{"compound": "SiHMe3 adsorbed on bare AlN(10-10)", "system": "coverage 1.08 per nm², intact", "method": "ωB97M-V//r2SCAN+rVV10", "remark": "not checked against measurements; at best metastable, as a reacted form is lower in r2SCAN+rVV10", "adsorption energy (negative if bound) [eV]": -1.08}
{"compound": "gaseous HfFCl2", "system": "name: dichlorofluorohafnium", "method": "r2SCAN-D4//ωB97X-D3(BJ)", "remark": "not checked against measurements", "vertical ionization potential [eV]": 8.23, "adiabatic ionization energy (AIE) [eV]": 7.87, "VEA [eV]": 1.09, "adiabatic electron affinity [eV]": 1.09, "vertical detachment energy (VDE) of the anion [eV]": 1.24}